Simulation summary

Q: What does WC give for BaFeRuO6 (P312, #149) (remark: doubtful)?
A: The magnetic moment per atom is 0.01 Bohr magnetons per atom.

Q: What does PBEsol+U give for paramontroseite vanadium(IV) oxide (+2% biaxial strain in the (001) plane)?
A: The magnetic moment per atom is 0.33 Bohr magnetons per atom.

Task: estimate the DFT-HSE06 result for beta-cobalt(II) pyroarsenate (at 5 GPa).
Answer: magnetic moment per atom 0.55 Bohr magnetons per atom

Task: estimate the HISS result for Ca2VO3 (Immm) (+0.8% uniaxial strain along [010]).
Answer: magnetic moment per atom 0.00 Bohr magnetons per atom

Q: What does DFT-HSE06 give for Mg2Mn2SeTe3 (P-4m2) (remark: not the ground state)?
A: The magnetic moment per atom is 1.25 Bohr magnetons per atom.

Q: What does DFT-HSE06 give for MnAg2 (P4/nmm, #129) (on the lattice of TiAg2)?
A: The magnetic moment per atom is 1.47 Bohr magnetons per atom.

Q: What does AM05 give for La6IrO12 (R-3) (+2.4% uniaxial strain along [0001])?
A: The magnetic moment per atom is 0.16 Bohr magnetons per atom.

Task: estimate the TASK result for FeRh2In (P4/mmm, #123) (at 6 GPa).
Answer: magnetic moment per atom 1.16 Bohr magnetons per atom

Task: estimate the HSEsol result for NiPtBr6 (R-3, #148) (remark: not the ground state).
Answer: magnetic moment per atom 0.25 Bohr magnetons per atom

Task: estimate the DFT-HSE06 result for Ca2Rh3Li (R-3m, #166).
Answer: magnetic moment per atom 0.25 Bohr magnetons per atom

Q: What does DFT-PBEsol give for CuC2N2S2 (P-1, #2) (remark: not the ground state)?
A: The magnetic moment per atom is 0.14 Bohr magnetons per atom.

Task: estimate the DFT-r2SCAN result for Ag5Co (P4/mmm, #123).
Answer: magnetic moment per atom 0.00 Bohr magnetons per atom

Q: What does DFT-PBEsol give for CsErS2 (R-3m, #166) (+1.2% biaxial strain in the (0001) plane)?
A: The magnetic moment per atom is 0.75 Bohr magnetons per atom.

Q: What does DFT-PBEsol give for V2MnIr2Ru (I4mm)?
A: The magnetic moment per atom is 0.63 Bohr magnetons per atom.

Task: estimate the PBEsol+SOC result for CrCo2Al (Fm-3m, #225) (+1% biaxial strain in the (001) plane).
Answer: magnetic moment per atom 0.75 Bohr magnetons per atom
Experiment gives unstrained CrCo2Al (Fm-3m) a saturation moment per atom of 0.388 μB.

Q: What does DFT-HSE06 give for Rh3NiAl2 (P4/mmm, #123)?
A: The magnetic moment per atom is 0.32 Bohr magnetons per atom.

Task: estimate the DFT-r2SCAN result for ZrFe2Ga (Fm-3m, #225).
Answer: magnetic moment per atom 1.18 Bohr magnetons per atom

Task: estimate the DFT-r2SCAN result for FeRhSi2 (P4/mmm, #123) (on the lattice of FeCoSi2).
Answer: magnetic moment per atom 0.26 Bohr magnetons per atom

Task: estimate the DFT-r2SCAN result for Sr2Fe2OS2Cl2 (I4/mmm, #139) (-1% uniaxial strain along [001]).
Answer: magnetic moment per atom 0.89 Bohr magnetons per atom

Q: What does DFT-PBEsol give for MoPt3Al2 (P4/mmm, #123) (on the lattice of MoRu3Al2)?
A: The magnetic moment per atom is 0.04 Bohr magnetons per atom.

Q: What does mBEEF give for CaFeMnGe2 (I-4m2, #119)?
A: The magnetic moment per atom is 1.17 Bohr magnetons per atom.

Q: What does DFT-HSE06 give for MnInAl (P42/mmc, #131) (remark: not the ground state)?
A: The magnetic moment per atom is 1.16 Bohr magnetons per atom.

Task: estimate the DFT-HSE06 result for VNi2 (Cmcm, #63).
Answer: magnetic moment per atom 0.44 Bohr magnetons per atom

Task: estimate the HISS result for CoRhFeGa (Pmmm, #47).
Answer: magnetic moment per atom 1.31 Bohr magnetons per atom

Task: estimate the N12 result for Ni3In (P63/mmc, #194) (+3% biaxial strain in the (11-20) plane).
Answer: magnetic moment per atom 0.07 Bohr magnetons per atom

Q: What does DFT (LDA) give for BaMn2P2O (P4/mmm, #123)?
A: The magnetic moment per atom is 0.00 Bohr magnetons per atom.

Task: estimate the DFT-HSE06 result for LiY2RuO6 (P21/c, #14) (remark: not the ground state).
Answer: magnetic moment per atom 0.30 Bohr magnetons per atom

Task: estimate the DFT (LDA) result for BeHgMnSe3 (Imm2) (remark: not the ground state).
Answer: magnetic moment per atom 0.83 Bohr magnetons per atom

Task: estimate the SCAN+rVV10 result for CoSnF6 (R-3, #148).
Answer: magnetic moment per atom 0.38 Bohr magnetons per atom

Task: estimate the DFT (LDA) result for NaMoTl2F6 (Fm-3m) (+2% biaxial strain in the (111) plane).
Answer: magnetic moment per atom 0.30 Bohr magnetons per atom

Task: estimate the DFT-HSE06 result for L12 Pt3Ni (Pm-3m, #221) (remark: doubtful).
Answer: magnetic moment per atom 0.67 Bohr magnetons per atom

Task: estimate the DFT-r2SCAN result for Sc2TiCo3 (P2/m, #10) (remark: doubtful).
Answer: magnetic moment per atom 0.22 Bohr magnetons per atom